DFT results

Fe8Co2Ge [C2/m], u: 6.6, double counting: fixed, bands: pbesol, kelvin: 600 / PBEsol+DMFT at 600 K with U = 6.6 eV and a fixed double counting / magnetic-ion PDOS normalized to the total DOS at the poorer DMFT gap edge (0 when the gap is absent or determined by a wide band): 0.00 %